## N in an interstitial site of the (112) symmetric tilt grain boundary about [1-10] in C11b WSi2, one solute atom per 0.82 nm²
PBEsol results
remark: not checked against measurements
segregation energy from an interstitial site in bulk WSi2 (negative if bound) (most stable site): -1.38 eV